Simulation summary

[r2SCAN] Zr4Zn2O (C2/m, monoclinic): rms atomic displacement of zirconium per Cartesian direction at 0 K = 0.037 Å, rms atomic displacement of zinc per Cartesian direction at 0 K = 0.045 Å, rms atomic displacement of oxygen per Cartesian direction at 0 K = 0.055 Å
[r2SCAN] BaCa2O3 (P-3m1, trigonal): rms atomic displacement of barium per Cartesian direction at 0 K = 0.037 Å, rms atomic displacement of calcium per Cartesian direction at 0 K = 0.047 Å, rms atomic displacement of oxygen per Cartesian direction at 0 K = 0.062 Å
[r²SCAN+rVV10] Rb2AgPS4 (P-1, triclinic): rms atomic displacement of rubidium per Cartesian direction at 0 K = 0.057 Å, rms atomic displacement of silver per Cartesian direction at 0 K = 0.055 Å, rms atomic displacement of phosphorus per Cartesian direction at 0 K = 0.050 Å, rms atomic displacement of sulfur per Cartesian direction at 0 K = 0.060 Å
[r²SCAN+U] MnGeO4 (Cmmm, orthorhombic): rms atomic displacement of manganese per Cartesian direction at 0 K = 0.032 Å, rms atomic displacement of germanium per Cartesian direction at 0 K = 0.032 Å, rms atomic displacement of oxygen per Cartesian direction at 0 K = 0.050 Å
[r²SCAN+rVV10] Cs3Sb2Br9 (P-3m1, trigonal): rms atomic displacement of cesium per Cartesian direction at 0 K = 0.057 Å, rms atomic displacement of antimony per Cartesian direction at 0 K = 0.042 Å, rms atomic displacement of bromine per Cartesian direction at 0 K = 0.061 Å
[r2SCAN] BiCu3S4 (I-42m, tetragonal): rms atomic displacement of bismuth per Cartesian direction at 0 K = 0.038 Å, rms atomic displacement of copper per Cartesian direction at 0 K = 0.052 Å, rms atomic displacement of sulfur per Cartesian direction at 0 K = 0.054 Å
[r2SCAN] Au2InGa2 (P6_3/mmc, hexagonal): rms atomic displacement of gold per Cartesian direction at 0 K = 0.036 Å, rms atomic displacement of indium per Cartesian direction at 0 K = 0.041 Å, rms atomic displacement of gallium per Cartesian direction at 0 K = 0.046 Å
[r²SCAN+rVV10] Sr2CaS3 (Immm, orthorhombic): rms atomic displacement of strontium per Cartesian direction at 0 K = 0.041 Å, rms atomic displacement of calcium per Cartesian direction at 0 K = 0.052 Å, rms atomic displacement of sulfur per Cartesian direction at 0 K = 0.053 Å
[r²SCAN+rVV10] KPb2Cl5 (P2_1/c, monoclinic): rms atomic displacement of potassium per Cartesian direction at 0 K = 0.069 Å, rms atomic displacement of lead per Cartesian direction at 0 K = 0.041 Å, rms atomic displacement of chlorine per Cartesian direction at 0 K = 0.064 Å
[r2SCAN] CuMgO2 (I4_1/amd, tetragonal): rms atomic displacement of copper per Cartesian direction at 0 K = 0.039 Å, rms atomic displacement of magnesium per Cartesian direction at 0 K = 0.049 Å, rms atomic displacement of oxygen per Cartesian direction at 0 K = 0.053 Å
[r2SCAN] Ti5CuSb3 (P6_3/mcm, hexagonal): rms atomic displacement of titanium per Cartesian direction at 0 K = 0.043 Å, rms atomic displacement of copper per Cartesian direction at 0 K = 0.046 Å, rms atomic displacement of antimony per Cartesian direction at 0 K = 0.034 Å
[r²SCAN+U] Mn2VO5 (C2/c, monoclinic): rms atomic displacement of manganese per Cartesian direction at 0 K = 0.043 Å, rms atomic displacement of vanadium per Cartesian direction at 0 K = 0.037 Å, rms atomic displacement of oxygen per Cartesian direction at 0 K = 0.061 Å